Calculated properties

According to r2SCAN meta-GGA, a GaPd2SbTi2(110) slab (I-42d) (8.5 Å film) (remark: doubtful: it includes the strain energy of another functional's geometry) has a surface energy γ of 1.72 J/m².
According to HSE06 hybrid DFT, Se5Ti3 (P-1) has a density of electronic states g(E) within roughly 0.4 eV on either side of the Fermi level of 0.389 states/eV per atom.
According to LAK, a neutral magnesium vacancy defect in MgPb2S2Se (I4/mmm) (30-atom cell, from the pure elements) (remark: doubtful: it includes the strain energy of another functional's geometry) has a formation enthalpy of 4.04 eV.
At the DFT (PBEsol) level, CdPb2STe2 (P-3m1) shows a cell volume per atom of 28.5 Å3/atom.